DFT (PBEsol) gives In4PNSb2 (R3m) an E_f of 0.15 eV/atom.
WC predicts that BaAuSn (P63/mmc) (remark: doubtful: it relaxed to a cell whose proportions differ from the given one's by over 8%) has an E_f of -0.68 eV/atom.